Simulation summary

crystal & space group & system & functional & remark & result \\
\hline
Sc6Ru5Sn & Immm & - & PBEsol & - & density of states within about 0.4 eV of the Fermi level 0.435 states/eV per atom; shear modulus (Hill average) 62.39 GPa; Young's modulus (Hill average) 163.5 GPa; Poisson's ratio (Hill average) 0.310; longitudinal speed of sound in a polycrystal 5.533 km/s; transverse speed of sound in a polycrystal 2.902 km/s \\
TaMo$_{3}$S$_{7}$Te & P3m1 & neutral vacancy on the S sublattice (site 1 of 7), cell size N$_{atoms}$ = 36 & HSE06 & - & density of states within about 0.4 eV of the Fermi level 0.076 states/eV per atom \\
RhCoNi4Al6 & Pmm2 & neutral Ni vacancy (site 4 of 4), 24-atom cell & HSEsol & - & density of states within about 0.4 eV of the Fermi level 0.247 states/eV per atom; spin polarisation near the Fermi level 7.38 %; largest spin moment on one atom 1.388 μB \\
NbWTi2O8 & Cmm2 & - & SG4 & - & density of states within about 0.4 eV of the Fermi level 0.474 states/eV per atom \\
TiCo$_{2}$Cu & P4/mmm & neutral vacancy on the Co sublattice, cell size N$_{atoms}$ = 32 & r2SCAN & doubtful & density of states within about 0.4 eV of the Fermi level 0.501 states/eV per atom; spin polarisation near the Fermi level -56.87 %; net spin moment of the cell 5.921 μB; largest spin moment on one atom 1.310 μB \\
Cu$_{2}$Si & P$\bar{6}$2m & - & LDA & - & density of states within about 0.4 eV of the Fermi level 0.265 states/eV per atom \\
Nb$_{3}$Ru$_{4}$Ga & R$\bar{3}$m & - & BLYP & - & density of states within about 0.4 eV of the Fermi level 1.041 states/eV per atom \\
Sc4AsTe3 & Cmmm & Sb substituting for As, 1 in 4 & optPBE-vdW & - & density of states within about 0.4 eV of the Fermi level 0.664 states/eV per atom \\
Ti$_{4}$Co$_{7}$Ge$_{6}$ & Im$\bar{3}$m & Au substitutional on Co (4-fold site), site fraction 1/14 & WC & - & density of states within about 0.4 eV of the Fermi level 0.840 states/eV per atom \\
ScIn$_{3}$Zn$_{2}$N$_{2}$ & Amm2 & - & r2SCAN & - & density of states within about 0.4 eV of the Fermi level 0.284 states/eV per atom \\
Ti$_{2}$Si & P31m & - & LDA & - & density of states within about 0.4 eV of the Fermi level 0.755 states/eV per atom \\
Sr$_{3}$CaAl$_{8}$ & P3m1 & Ga substitutional on Al (site 1 of 4), site fraction 1/24 & TASK & - & density of states within about 0.4 eV of the Fermi level 0.401 states/eV per atom \\